hybrid DFT (HSE06) predicts that Sn_Ga in a sheet of RhGaSe3 (sublattice concentration 1/4) (remark: doubtful: it includes the strain energy of another functional's geometry) has a substitution energy of 1.29 eV.
hybrid DFT (HSE06) predicts that Cl_S (next to 4 Ba and 2 La) in Ba5La3S8 (space group R-3m, #166) (sublattice concentration 1/16) has a substitution energy of 0.87 eV.
hybrid DFT (HSE06) gives H_O (5-fold site) in Sr3SiO5 (space group P4/ncc, #130) (sublattice concentration 1/20) a substitution energy of 6.23 eV.
DFT (r2SCAN) gives Ba_Nb in NbO (space group Pm-3m, #221) (sublattice concentration 1/12) a substitution energy of 3.67 eV.
PET-MAD-S 1.6 (machine-learned potential) gives Ir_Sn in D019 Ti3Sn (sublattice concentration 1/6) a substitution energy of 0.19 eV.
DFT-PBEsol predicts that Si_In (site 2 of 2) in In2Al3BAs6 (space group Cm, #8) (sublattice concentration 1/6) has a substitution energy of 0.57 eV.
hybrid DFT (HSE06) gives Zn_Bi in Y2BiO2 (space group I4/mmm, #139) (sublattice concentration 1/5) a substitution energy of 1.61 eV.
DFT-PBEsol predicts that N_S (site 2 of 3) in ordered PbS0.5Se0.5 (space group Pm, #6) (sublattice concentration 1/6) (remark: doubtful) has a substitution energy of 3.43 eV.
HSE06+D3(BJ) gives Ta substituting for Nb in NbReS4 (space group P-1) (1 in 6) (remark: doubtful: the cells may differ in a second way, such as a distortion that only some of them made, so their differences needn't come from the stated change) a substitution energy of -0.18 eV.
DFT (r2SCAN) gives Te_Mg (4-fold site) in majindeite (Mg2Mo3O8) (sublattice concentration 1/4) (remark: doubtful: this method may have relaxed the cell to another structure than the given one) a substitution energy of 8.53 eV.
hybrid DFT (HSE06) predicts that Sn substituting for Si in ZnSiO3 (space group Ibam) (1 in 12) (remark: doubtful: it includes the strain energy of another functional's geometry) has a substitution energy of 5.19 eV.
vdW-DF-cx gives Te substituting for As (site 2 of 2) in In6PAs2Sb3 (space group P3m1) (1 in 6) (remark: doubtful: it includes the strain energy of another functional's geometry) a substitution energy of 0.06 eV.